1. gas-phase dissociation hfac → CF3C(O)CHCO + CF3, parent molecule: the neutral radical of the hexafluoroacetylacetonato ligand: r2SCAN-D4//ωB97X-D3(BJ) (remark: not checked against measurements) bond dissociation energy D_0 0.86 eV
2. gaseous SiHCl3, partial pressure 10 Pa in 100 Pa of N$_{2}$: unimolecular rate theory on ωB97M-V//PBE0-D3(BJ) (remark: this method missed its lab check on main-group rates) log10 of the total first-order rate constant for one-step unimolecular decomposition, in s⁻¹, at 100 °C -26.6, log10 of the total first-order rate constant for one-step unimolecular decomposition, in s⁻¹, at 200 °C -18.0, log10 of the total first-order rate constant for one-step unimolecular decomposition, in s⁻¹, at 300 °C -12.5, log10 of the total first-order rate constant for one-step unimolecular decomposition, in s⁻¹, at 400 °C -8.6, decomposition temperature at a total one-step unimolecular rate of 0.01 s⁻¹ 715 °C
3. Si–Si bond breaking by HF attack on SiH$_{2}$(SiH$_{3}$)-SiH$_{3}$ in water (cluster model for Si), no further explicit waters, etchant at 1 mol/L, direct path with no adduct: PBE0-D3(BJ)/SMD//B3LYP-D4 (remark: this method missed its lab check) relative Gibbs energy of the pre-reactive complex (25 °C, separated reactants as zero) 17.4 kJ/mol, Gibbs energy of the transition state relative to the separated reactants (Si-F forms, Si-Si breaks and H transfer, 25 °C) 188.5 kJ/mol, ΔG of the product complex vs. separated reactants (25 °C) -58.5 kJ/mol
4. tantalum silicide (TaSi$_{2}$) [P6$_{4}$22], (10$\bar{1}$0) facet, outer planes as cut: Si2/Ta/Si2/Si at depths of 0.0/0.7/1.3/2.0 Å: r2SCAN+rVV10//rev-vdW-DF2 (remark: not checked against measurements) surface energy (at mid-range chemical potentials) 2.63 J m-2
5. a-Al$_{2}$O$_{3}$ (7.2 OH/nm²), surface Al atom (bonded to 5 O, and to Cl of the adsorbate; 1.9 Å below the adsorbate-free surface's top heavy atom) beside intact adsorbed InCl3, at a coverage of 0.90/nm²: PBEsol ΔSCF on r2SCAN+rVV10 geometries (remark: its lab check passed, but had no case like this; one small patch, and a learned potential made the glass; the surface is metastable, as it has a lower form; its calibration, in a metal, may not carry over; a bond of the surface opens) binding energy E$_{b}$ of the aluminum 2p3/2 level with respect to the vacuum level of the surface without adsorbates (calibrated to one measured line) 79.53 eV
6. (101) surface of α-cristobalite SiO$_{2}$ with a single-silanol density of 4.9 nm⁻², Cl atom (bonded to Ge; accepting an H bond from O; one of 2 alike) of intact adsorbed GeCl2, at a coverage of 0.61/nm²: r2SCAN+rVV10 bonded Cl–Ge distance 2.25 Å, hydrogen-bond distance to the H of the donor O–H group 2.37 Å, vertical distance above the highest heavy atom of the adsorbate-free surface 1.5 Å
7. α-quartz GeO$_{2}$ [P3$_{1}$21], Va$_{O}$-Va$_{O}$ pair, charge -1, spin 1/2, about C2 symmetry, nucleus: O with 2 Ge at 1.71 to 1.83 Å, 1.83 Å from the atom with the most spin, mean of 2 alike: r2SCAN on HSE06 geometries (remark: in a test radical the isotropic part was over 25% off the all-electron value) ¹⁷O Fermi contact term 2.26 MHz, oxygen-17 anisotropic hyperfine constant b, defined by A∥ = a + 2b -3.75 MHz
8. rhombohedral (R3m) InGaZnO$_{4}$ in which 6.25% of the Ga is replaced by Nb ([Nb] = 7.7×10²⁰ cm⁻³), Ga and Zn ordered into separate layers, periodic C$_{1h}$ impurity centers in the neutral charge state, lattice vectors from r2SCAN before doping, SOC off: TASK on r2SCAN geometries (remark: not checked against measurements; another form is close in energy, and other methods may prefer it) atom-projected weight of Nb at the conduction band edge E$_{C}$ 0.5 %, conduction band edge spin splitting (minority minus majority) 0.019 eV
9. amorphous 3:2:1 indium-gallium-zinc oxide, O atom (bonded to 1 In and 2 Ga; to 2 In and 2 Ga without the defect; 1.86 Å from the defect) at interstitial H (charge +1; as a hydroxyl; nearest metals Zn at 2.4 Å, Ga at 2.5 Å, In at 2.6 Å, In at 2.9 Å and Ga at 3.0 Å): r²SCAN (remark: such values missed their lab check; a learned potential made the glass) NQCC C_Q for ¹⁷O 2.31 MHz, EFG asymmetry parameter η 0.18
10. Si(111), with one H on each top Si atom, etch step (*Si)3Si• + FNO(g) → (*Si)3SiF + NO(g) (the dangling bond taking F from FNO), 1.15 nm² cell: r2SCAN+rVV10 (remark: this method missed its lab check on barriers; no saddle was found; semilocal DFT tends to lower or remove radicals' barriers) activation energy relative to the start of the reaction path 0.00 eV
11. cluster of 4 Pd atoms on Cu(111), putative global minimum, unreacted with the surface: r2SCAN+rVV10 (remark: this method missed its lab check; a larger cell may hold a lower, longer shape) average adatom–adatom binding energy per atom of the cluster, isolated-adatom reference (positive = attractive) 0.38 eV, binding energy of one atom to the rest of the adsorbed cluster, relative to an isolated adatom (positive if bound) 0.61 eV, cluster binding energy per atom with respect to atoms in vacuum (> 0 if bound) 3.93 eV, fragmentation energy into adsorbed clusters of 2 and 2 atoms 0.79 eV
12. CFCO_ads on ruthenium (0001): rev-vdW-DF2 Bader net charge Q$_{ads}$ -0.92 e, work function change upon adsorption at one adsorbate per 1.02 nm² 0.34 eV, highest harmonic vibrational frequency of the adsorbate 1372 cm-1
13. amorphous Si3N4 with 4.3 NH2 and 4.3 NH per nm², surface N atom (bonded to 3 Si; 3.2 Å below the surface's top heavy atom): r2SCAN on r2SCAN+rVV10 geometries (remark: one small patch, and a learned potential made the glass; the surface is metastable, as it has a lower form) ground-state Bader charge of N -2.30 e, Bader charge of N with the core hole (hole charge included) -1.72 e
14. gaseous TeEtCl⁺, doublet, cation of: chloro(ethyl)tellurium: ωB97X-D3(BJ) ZPE 1.825 eV
15. one Cr atom on free-standing monolayer 1T-PtSe2 with two Se vacancies, one in each face and as close as they can be: HSE06+rVV10 on r2SCAN+rVV10 geometries (remark: the same calculation in r2SCAN+rVV10 missed its lab check; a lower state that displaces an atom of the sheet isn't counted) maximum binding energy over all sites, relative to the free atom (positive = bound) 3.54 eV, energy relative to an adatom on the pristine sheet at its deepest site -2.02 eV
16. Al(CH$_{3}$)$_{3}$Cl* + MoCl$_{4}$* → Al(CH$_{3}$)$_{2}$Cl* + Mo(CH$_{3}$)Cl$_{4}$* on Mo(110): optB88-vdW//rev-vdW-DF2 (remark: the same calculation in rev-vdW-DF2 missed its lab check; a pose with a barely broken bond is lower; only an estimate, as no saddle converged; a reactant or product has no intact minimum; the top lies below the separated reactants or products) activation barrier with respect to the separately adsorbed reactants -0.30 eV
17. Sn in place of one Co atom 0.2 Å below the Al/Co-terminated CoAl(110) surface, Sn relaxes off the site: rev-vdW-DF2 (remark: this method missed its lab check on pure metals; metastable, as the impurity lies lower away from the site) substitution energy (Sn taken from solid α-Sn, Co returned to ferromagnetic solid Co) 0.01 eV, energy change on moving the impurity to this site from an equivalent site 4.1 Å below the surface -3.97 eV
18. formation of MoOCl* and NH* from MoO(NH)Cl* on the Mo/N-terminated (001) facet of β-phase Mo$_{2}$N: RPBE//rev-vdW-DF2 forward barrier E$_{a}$,fwd, referenced to the adsorbed reactant 0.97 eV
19. amorphous InGaZnO4 of low density (5.53 g/cm³), Ga atom (bonded to 4 O; 3.35 Å from the defect) at an O vacancy holding two H (charge 0; as two H on metals; the missing O was bonded to 1 Ga and 2 Zn; nearest metals Zn at 1.7 Å, Ga at 2.2 Å, Zn at 2.6 Å, Zn at 3.3 Å and Ga at 3.7 Å): r²SCAN (remark: not checked against measurements; a learned potential made the glass; includes a lasting rearrangement of the glass; with the core hole its sign may differ) initial-state ΔBE(Ga 1s) vs. the Ga mean in the defect-free film 0.06 eV, change in the atom's initial-state Ga 1s binding energy on introducing the defect 0.12 eV
20. gas-phase reaction Al(iPr-amd)(CH3)2 → Al(CH3CH(CH3)NC(CH3)NCHCH3)(CH3)2 + CH3, iPr-amd: N,N'-diisopropylacetamidinate: CCSD(T)//PBE0-D3(BJ) (remark: not checked against measurements) ΔH$_{rxn}$ at 298 K 326.4 kJ/mol
21. Si (Fd-3m) with Sn on 3.12% of the Si sites (1.5×10²¹ cm⁻³), periodic array of neutral dopants, at the undoped r2SCAN lattice, no spin-orbit coupling: TASK on r2SCAN geometries (remark: not checked against measurements) electron–dopant scattering potential (rms matrix element × cell volume) for states 1.15 Å⁻¹ apart and 0.13 eV from the band edge 19 eV Å³
22. LiF(100) surface, 1.18 nm² supercell: r2SCAN+rVV10 E$_{HOMO}$ of the slab (vs. vacuum level) -8.18 eV, LUMO energy of the slab with respect to the vacuum level -0.41 eV
23. the reaction SiBrI2* → SiI2* + Br* on Si-terminated C54-TiSi2(111): harmonic transition-state theory on r2SCAN+rVV10//rev-vdW-DF2 (remark: the same calculation in rev-vdW-DF2 missed its lab check on barriers) log10 k$_{f}$(200 °C) in s⁻¹ 10.7, log10 k$_{f}$(300 °C) in s⁻¹ 11.0, log10 k$_{f}$(400 °C) in s⁻¹ 11.3, common logarithm of the rate constant of the back reaction in s⁻¹ per site, at 300 °C and unit coverages 10.1
24. the reaction RhHF5* + H* → RhF5* + H2* on Rh(111): r2SCAN+rVV10//rev-vdW-DF2 (remark: this method puts whole depositions too far uphill; the slab's lower magnetic state isn't used) Δ$_{r}$E for separately adsorbed species -0.25 eV